First-principles data

Q: What does SCAN+rVV10 give for a neutral hafnium-on-aluminum antisite defect in HfFe4Al in F-43m (24-atom supercell, elemental reference states) (remark: doubtful: it includes the strain energy of another functional's geometry)?
A: The energy of formation is -0.05 eV.

Task: estimate the optPBE-vdW result for a neutral calcium-on-lanthanum antisite defect in Ca2LaFeO6 in R-3 (40-atom supercell, elemental reference states) (remark: not the ground state; doubtful: it includes the strain energy of another functional's geometry).
Answer: energy of formation 2.53 eV

Q: What does DFT-PBEsol give for a neutral Y vacancy (next to 6 Ga, 1 Pd and 7 Pt) in Y2Pt3PdGa2 in P3m1 (32-atom cell, from the pure elements)?
A: The energy of formation is 4.65 eV.

Task: estimate the rMS-RPBEl result for a neutral fluorine interstitial in BaCuAs in P6_3/mmc (24-atom supercell, elemental reference states) (remark: doubtful: it includes the strain energy of another functional's geometry).
Answer: energy of formation -3.27 eV